First-principles data

At the HSE06 level, Co3Zn (P4/mmm) (remark: doubtful: it includes the strain energy of another functional's geometry) shows a formation energy of -0.1 eV atom⁻¹.
At the HSE06 level, Ga$_{6}$Al$_{2}$P$_{4}$SbAs$_{3}$ (Cm, No. 8) shows a formation energy of -0.5 eV atom⁻¹.
At the PBEsol level, Sn$_{4}$Si$_{3}$Ge$_{5}$ (Cm, No. 8) shows a formation energy of 0.1 eV atom⁻¹.
According to r²SCAN+D3(BJ)-ATM, Sr2La2O5 (Cmce) has a formation energy of -3.4 eV atom⁻¹.
According to r2SCAN, V$_{2}$CrC$_{2}$ (Cmc2$_{1}$, No. 36) has a formation energy of -0.4 eV atom⁻¹.
According to PBEsol, TiRhCuSn (F$\bar{4}$3m, No. 216) has a formation energy of -0.5 eV atom⁻¹.
According to r2SCAN, Zr$_{4}$TiSn$_{3}$O$_{16}$ (Pmm2, No. 25) has a formation energy of -2.9 eV atom⁻¹.
At the PBEsol level, Sc$_{8}$BiSb$_{3}$S$_{4}$ (Fmm2, No. 42) shows a formation energy of -1.4 eV atom⁻¹.
At the SevenNet-l3i5 (machine-learned potential) level, Ni$_{2}$CuAl$_{2}$ (P3m1, No. 156) shows a formation energy of -0.4 eV atom⁻¹.
According to r²SCAN+rVV10, Zr$_{6}$MnZn$_{5}$ (Immm, No. 71) (remark: doubtful: it includes the strain energy of another functional's geometry) has a formation energy of -0.3 eV atom⁻¹.
At the vdW-DF2 level, a 2D sheet of In$_{2}$TeSe (P6$_{3}$mc, No. 186) (1 layer) shows a formation energy of -0.4 eV atom⁻¹.
At the MACE-MPA-0 (machine-learned potential) level, YSc$_{2}$CuAl$_{3}$Ge$_{2}$ (Amm2, No. 38) shows a formation energy of -0.6 eV atom⁻¹.
At the PBEsol level, La$_{2}$Ru$_{2}$Ir$_{2}$AsP$_{3}$ (C2, No. 5) shows a formation energy of -1.0 eV atom⁻¹.
At the PBEsol level, W$_{2}$B$_{3}$ (Imm2, No. 44) shows a formation energy of -0.4 eV atom⁻¹.
According to PET-MAD-S 1.6 (machine-learned potential), CaCdZnNAs (P2$_{1}$/m, No. 11) has a formation energy of -0.5 eV atom⁻¹.
At the r2SCAN level, Ir$_{3}$Co$_{4}$ (R3m, No. 160) (remark: doubtful) shows a formation energy of 0.1 eV atom⁻¹.